With RPBE//r2SCAN+rVV10, we obtain for the etch step (*O)2SiF2 + HF(g) + NH3(g) → (*O)SiF3 + *OH + NH3(g) (HF breaking the Si-O back bond, with NH3 as the proton's relay) on a-SiO2 with F at an areal density of 4.1 × 10¹⁴ cm⁻² (attack on the 1.61 Å bond of the Si with pre-reaction bonds to F (1.56, 1.58 Å) and O (1.60, 1.61 Å), in a cell of 1.45 nm²) (remark: not checked against measurements; one patch of a glass that a learned potential made; one site of one small amorphous model; the surface is metastable, as it has a lower form) an E(separated products) − E(separated reactants) of -0.11 eV, a reaction energy from separated reactants to adsorbed products of -0.50 eV and a desorption energy E_des of the volatile product of 0.39 eV.